DFT results

At the LDA level, monoclinic TaNS (space group P2_1/c) shows a formation energy per atom of -1.17 eV atom⁻¹. According to PBE+D3(BJ), monoclinic ordered MoS0.75SeTe0.25 (space group Cm) (-1.6% [010] uniaxial strain) has a V/N of 19.2 Å3/atom. At the PBE+D4 level, trigonal ordered Al0.5Ga0.5P (space group P3m1) ((0001) biaxial strain, ε = -1%) shows a harmonic mean of the directional hole effective masses of 0.315 m_0. At the PBE level, Ni2Si (space group Fm-3m) (remark: doubtful: the cell's symmetry or starting geometry may have kept it from a lower structure) shows a D(E) averaged from about 0.2 eV below to about 0.2 eV above EF of 0.715 states/eV per atom and a Fermi velocity averaged over the Fermi surface of 4.393 10⁵ m/s.